Computed values

r2SCAN gives a (101) film of MgZr2Au3 (about 12 Å thick ({301} on the underlying tetragonal axes)) a work function of 3.93 eV.
r²SCAN+SOC predicts that a neutral In vacancy in HfZr6In (P4/mmm) (32-atom cell) has a density of states within about 0.4 eV of the Fermi level of 1.184 states/eV per atom.
r2SCAN predicts that P-site Si (site 2 of 3) in Ga7 N4 P3 (R3m, #160) (Si doping level: 11.1%) has a computed gap between filled and empty levels of 0.000 eV.
PBEsol gives the neutral Ti vacancy (14-fold site) in Cr1 Ru4 Ti3 (P4/mmm, #123) (32-atom host supercell) (remark: doubtful) a net spin moment of the cell of 5.061 μB.
HSE06 predicts that Al3 Cu1 La3 Si2 (P-62m, #189) has a computed band gap of 0.00 eV.
r2SCAN gives W substituting for Zr in ZrMn4In (F-43m) (1 in 4) (remark: doubtful) a density of states within about 0.4 eV of the Fermi level of 0.974 states/eV per atom, a spin polarisation near the Fermi level of -23.06 %, a net spin moment of the cell of 36 μB and a largest spin moment on one atom of 3.275 μB.
HSE06 predicts that Re substituting for In in CuAu-ordered CuInS2 (P-4m2) (1 in 8) (remark: doubtful: it includes the strain energy of another functional's geometry) has a substitution energy of 3.05 eV.
PBEsol gives the (001) surface plane of Ga1 Ge1 Mn1 (I4/mmm, #139) (17.2 Å thin film) a work function of 4.79 eV.
r2SCAN predicts that Al6 P5 Sb1 (C2, #5) has a lattice constant a of 12.49 Å, a lattice constant b of 5.586 Å and a lattice constant c of 7.913 Å.
HSE06 gives a (10-11) slab of Co5 Te6 (thickness: approx. 11 Å) a density of states within about 0.2 eV of the Fermi level of 0.377 states/eV per atom.
PET-MAD-S 1.6 (machine-learned potential) predicts that ordered NbRhAs0.5P0.5 (P2_1/m, #11) has a shear modulus (Hill average) of 67.09 GPa, a Young's modulus (Hill average) of 181.7 GPa, a highest zone-centre vibration of the computed cell of 388.6 cm⁻¹, an energy of mixing from NbRhP and NbRhAs in the Pnma structure of -5.204 meV/atom, a Poisson's ratio (Hill average) of 0.354 and a longitudinal speed of sound in a polycrystal of 5.662 km/s.
PBEsol gives O-site F in Co1 Mg1 O3 (R-3, #148) (1 in every 24 substituted) a net spin moment of the cell of 7 μB and a largest spin moment on one atom of 0.683 μB.
optB88-vdW gives Pd-site Ga (11-fold site) in Ge1 Pd2 (P31m, #157) (1 in every 18 substituted) (remark: doubtful: it includes the strain energy of another functional's geometry) a substitution energy of 0.61 eV.
HSE06+D3(BJ) predicts that Se-site As in Be1 Se1 (P-3m1, #164) (1 in every 18 substituted) (remark: doubtful: it includes the strain energy of another functional's geometry) has a substitution energy of 3.05 eV.
HSE06 predicts that Pb substituting for Al (12-fold site) in CaRhAl5 (P4/mmm) (1 in 20) has a substitution energy of 0.05 eV.
r2SCAN gives Sr-site Er in cubic SrTiO3 (1 in every 8 substituted) (remark: doubtful: the cell's symmetry or starting geometry may have kept it from a lower structure) a substitution energy of -0.36 eV.
PBEsol predicts that S-site P (site 2 of 2) in a sheet of ordered InSe0.75S0.25 (1 in every 4 substituted) (remark: doubtful) has an ionization energy of 5.71 eV.
PBEsol predicts that Hg-site Au in Cu2 Ge1 Hg1 Se2 Te2 (C2, #5) (1 in every 4 substituted) has a substitution energy of 0.44 eV.
SevenNet-0 (machine-learned potential) gives the (100) surface plane of Au2 P1 Sr1 (I-4m2, #119) (8.7 Å thin film) a surface energy of 0.53 J/m2.
PBEsol gives Np2Se5 (P42/nmc) a computed band gap of 0.00 eV.
MVS predicts that a (110) slab of Al1 La1 Mg1 Y1 (thickness of about 8 Å, with substitution of the outermost La by Ce) has a density of states within about 0.2 eV of the Fermi level of 0.583 states/eV per atom, a spin polarisation near the Fermi level of 32.60 % and a largest spin moment on one atom of 1.251 μB.
OFR2 gives Au2 Ba3 P4 Zn2 (P-3m1, #164) a density of states within about 0.4 eV of the Fermi level of 0.172 states/eV per atom.
HISS predicts that Zr8CN7 (P4/mmm) has a density of states within about 0.4 eV of the Fermi level of 0.247 states/eV per atom.
PBEsol predicts that Au substituting for Si in SiC2N4 (Pn-3m) (1 in 8) has a substitution energy of 9.95 eV.
PBEsol+DMFT predicts that the (010) surface plane of double perovskite La2ZnRhO6 (11.3 Å thin film) has a largest lasting moment of a d shell in the paramagnet of 0.783 μB and a largest instantaneous moment of a d shell of 1.403 μB.
TASK gives Cl3 Li6 N1 (P-3m1, #164) a mean electron effective mass of 0.51 m_e.
r2SCAN predicts that the (110) surface plane of S1 Sb2 W1 (C2/m, #12) (15.6 Å thin film) has a density of states within about 0.2 eV of the Fermi level of 0.247 states/eV per atom.
r2SCAN gives the neutral Hf vacancy in Ge2 Hf1 Ta1 V2 (P4mm, #99) (24-atom supercell, referenced to the pure elements) a formation energy of 3.70 eV.
HSE06 predicts that P1 Pd1 Sr1 (Amm2, #38) has a volume of 22.0 Å³/atom.
r2SCAN gives a (001) slab of Ga1 O4 Ru1 (t_film ≈ 8 Å, surface ∥ parent {101}_tet) (remark: doubtful) a work function of 6.14 eV.
PET-OMAD-S (machine-learned potential) gives Cu1 In4 Pd1 (I422, #97) a volume of 19.5 Å³/atom.
BEEF-vdW gives Ag1 Cu1 Sn1 Te3 (P2_1/m, #11) a density of states within about 0.4 eV of the Fermi level of 0.499 states/eV per atom.